1. hexagonal MgNi6Ge6 [P6/mmm]: r2SCAN (remark: has imaginary modes) most imaginary phonon frequency -82 cm-1, highest phonon frequency 344 cm-1
2. CdSe [Fm-3m]: r2SCAN (remark: has imaginary modes) most imaginary phonon frequency -48 cm-1
3. Sr3Ti2MoO9 [C2/m]: r2SCAN+U (remark: has imaginary modes) most imaginary phonon frequency -105 cm-1, highest phonon frequency 831 cm-1
4. hexagonal LaIr3Ge2 [P6/mmm]: r2SCAN (remark: has imaginary modes) most imaginary phonon frequency -22 cm-1, highest phonon frequency 299 cm-1
5. orthorhombic SrAuO2 [Pmma]: r2SCAN (remark: has imaginary modes) most imaginary phonon frequency -491 cm-1
6. monoclinic VN2F4 [P2/m]: r2SCAN+U+rVV10 (remark: has imaginary modes) most imaginary phonon frequency -44 cm-1, highest phonon frequency 2414 cm-1
7. melilite-type Na2LiBe2F7: r2SCAN (remark: has imaginary modes) most imaginary phonon frequency -33 cm-1, highest phonon frequency 1027 cm-1, highest longitudinal phonon frequency at gamma 1026 cm-1
8. orthorhombic La2MnInSe5 [Cmc2_1]: r2SCAN+rVV10 (remark: has imaginary modes) most imaginary phonon frequency -36 cm-1
9. tetragonal BiO2 [I4_1/amd]: r2SCAN (remark: has imaginary modes) most imaginary phonon frequency -157 cm-1
10. BaZrGe3O9 [P-6c2]: r2SCAN (remark: has imaginary modes) most imaginary phonon frequency -11 cm-1, highest phonon frequency 922 cm-1
11. SrSn(SO4)2 [P-3]: r2SCAN (remark: has imaginary modes) most imaginary phonon frequency -83 cm-1, highest phonon frequency 1208 cm-1, highest longitudinal phonon frequency at gamma 1208 cm-1
12. K2BaNpO5 [Immm]: r2SCAN (remark: has imaginary modes) most imaginary phonon frequency -113 cm-1, highest phonon frequency 773 cm-1, highest longitudinal phonon frequency at gamma 685 cm-1